{"formula": "V2Pd2C", "sg": "R-3m", "xc": "DFT-r2SCAN", "remark": "metallic, and in good metals electrons carry most of the heat", "electronic thermal conductivity κe at 300 K estimated using the Wiedemann-Franz law [W/(m·K)]": 27, "ratio of bulk modulus to shear modulus": 2.55, "longitudinal elastic wave velocity (vl) [km/s]": 5.94, "transverse acoustic velocity [km/s]": 3.01, "average speed of sound [km/s]": 3.38, "Debye characteristic temperature [K]": 435, "minimum lattice thermal conductivity κ_min [W/(m·K)]": 1.2}
{"formula": "BaAu", "sg": "Pnma", "xc": "DFT-r2SCAN", "optical absorption per unit volume of a small spherical particle in water between 400 and 700 nm [μm²/μm³]": 33, "optical absorption per unit volume of a small spherical particle in water between 700 and 1350 nm [μm²/μm³]": 8.6}
{"formula": "BiF3", "sg": "Cmcm", "xc": "r2SCAN+rVV10", "Bi 6s orbital occupancy per atom": 1.9, "bismuth 6s band centre (filled states only, valence band top at zero) [eV]": -6.91, "Bi 6p orbital occupancy per atom": 1.0, "bismuth 6p band centre (filled states only, valence band top at zero) [eV]": -3.62, "F 2p orbital occupancy per atom": 5.6, "fluorine 2p band centre (filled states only, valence band top at zero) [eV]": -2.28}
{"formula": "ZrPdCu", "sg": "I4mm", "xc": "DFT-r2SCAN", "maximum ρλ over the transport axes [×10⁻¹⁶ Ω m²]": 17.4}
{"formula": "YPt7P2", "sg": "I4/mmm", "xc": "DFT-r2SCAN", "Bader partial charge averaged over Y sites [e]": 1.82, "Bader partial charge averaged over Pt sites [e]": -0.35, "Bader partial charge averaged over P sites [e]": 0.32}
{"formula": "C16H11N5S2", "sg": "P-1", "xc": "r2SCAN+rVV10", "electron density-of-states effective mass [m₀]": 5.1, "300 K effective density of conduction-band states NC [cm^-3]": 2.9e+20, "spacing of the two lowest CBs [eV]": 0.02, "hole effective mass [m₀]": 15, "mh* (DOS) [m₀]": 10, "Nv at 300 K [cm^-3]": 8.5e+20}
{"formula": "GdBiO2Br2", "sg": "P4mm", "xc": "r2SCAN+rVV10", "average QTAIM atomic volume of Gd [Å3]": 15.6, "average QTAIM atomic volume of Bi [Å3]": 18.6, "average QTAIM atomic volume of O [Å3]": 12.1, "average QTAIM atomic volume of Br [Å3]": 32.0}
{"formula": "Ni5RuZn4", "sg": "P4/mmm", "xc": "DFT-r2SCAN", "lightness (L*)": 84, "a* value": -1, "CIELAB b* (+ yellow, − blue)": 6, "chroma (C*ab)": 6}
{"formula": "La8Co3", "sg": "R-3", "xc": "DFT-r2SCAN", "stiffness matrix element C11 [GPa]": 29.0, "stiffness matrix element C12 [GPa]": 20.4, "stiffness matrix element C13 [GPa]": 25.1, "stiffness matrix element C33 [GPa]": 44.1, "stiffness matrix element C44 [GPa]": 10.2, "stiffness matrix element C14 [GPa]": 0.7}
{"formula": "Ac2SiBr2", "sg": "P-3m1", "xc": "r2SCAN+rVV10", "energy separation ΔE to the next valence band [eV]": 0.00}
{"formula": "Mn3Rh4Ga", "sg": "I4/mmm", "xc": "DFT-r2SCAN", "enthalpy of formation [eV/atom]": -0.55}
{"formula": "GaAlCrF6", "sg": "C2", "xc": "r2SCAN+U", "electron density-of-states effective mass [m₀]": 10, "300 K effective density of conduction-band states NC [cm^-3]": 7.9e+20, "separation between the lowest conduction band and the next one of the same spin [eV]": 0.73, "energy of the opposite-spin conduction band minimum above the CBM [eV]": 0.71, "hole effective mass [m₀]": 32, "mh* (DOS) [m₀]": 14}
{"formula": "RuPSe", "sg": "P2_1/c", "xc": "DFT-r2SCAN", "dE_g/dP [meV/GPa]": 5.9, "calculated ∂Eg/∂(ln V) [eV]": -0.97, "calculated derivative of the smallest direct gap with respect to ln V [eV]": -1.48, "B [GPa]": 163}
{"formula": "V3Co3Pt2", "sg": "Pmmm", "xc": "DFT-r2SCAN", "intraband plasma frequency [eV]": 3.98, "Fermi-surface rms average of vF [×10⁵ m/s]": 3.19, "ρ0 × λ [×10⁻¹⁶ Ω m²]": 10.9, "lowest Drude plasma frequency [eV]": 3.59, "largest principal value of ωp [eV]": 4.37, "electrical resistivity times electron mean free path (ρ·λ) for transport along the best axis [×10⁻¹⁶ Ω m²]": 10.2}
{"formula": "Cs2Sc2USe6", "sg": "C2/m", "xc": "r2SCAN+rVV10", "minimum scandium–selenium bond distance d_min [Å]": 2.72, "minimum uranium–selenium bond distance d_min [Å]": 2.82, "minimum cesium–selenium bond distance d_min [Å]": 3.54}
{"formula": "TlCrBr3", "sg": "Pm-3m", "xc": "r2SCAN+U+rVV10", "reflectivity at 450 nm [%]": 12, "reflectivity at 550 nm [%]": 8, "reflectivity at 633 nm [%]": 5, "reflectivity at 650 nm [%]": 5}
{"formula": "C16H10Br2O3", "sg": "P-1", "xc": "r2SCAN+rVV10", "enthalpy of formation [eV/atom]": -0.11}
{"formula": "Ag3TcBr2F6", "sg": "C2/m", "xc": "DFT-r2SCAN", "density of states at the Fermi energy [per eV per atom]": 0.48}
{"formula": "Sr3Co2NbO9", "sg": "C2", "xc": "r2SCAN+U", "volume per atom [A^3/atom]": 12.1}
{"formula": "Y6RhZn", "sg": "I4/mmm", "xc": "DFT-r2SCAN", "remark": "metallic, and in good metals electrons carry most of the heat", "ratio of bulk modulus to shear modulus": 1.97, "longitudinal elastic wave velocity (vl) [km/s]": 4.14, "transverse acoustic velocity [km/s]": 2.28, "average speed of sound [km/s]": 2.54, "Debye characteristic temperature [K]": 250, "minimum lattice thermal conductivity κ_min [W/(m·K)]": 0.53}
{"formula": "Zr3NiIr2Al3", "sg": "P-62m", "xc": "DFT-r2SCAN", "maximum ρλ over the transport axes [×10⁻¹⁶ Ω m²]": 62.4}
{"formula": "CaBeB2O5", "sg": "P21/c", "xc": "DFT-r2SCAN", "shear elastic modulus [GPa]": 66.2, "modulus of elasticity [GPa]": 151, "negative ratio of transverse to axial strain": 0.14, "density [g/cm^3]": 3.06, "B [GPa]": 54.4, "universal anisotropy index (5G_V/GR + KV/KR − 6)": 1.9}
{"formula": "Ca3Pt6Al2", "sg": "Im-3m", "xc": "DFT-r2SCAN", "intraband plasma frequency [eV]": 3.75, "Fermi-surface rms average of vF [×10⁵ m/s]": 5.51, "ρ0 × λ [×10⁻¹⁶ Ω m²]": 20.4, "current spin polarization [%]": 7}
{"formula": "NaCu3Te2", "sg": "R-3m", "xc": "DFT-r2SCAN", "remark": "elastically unstable", "density [g/cm^3]": 6.29}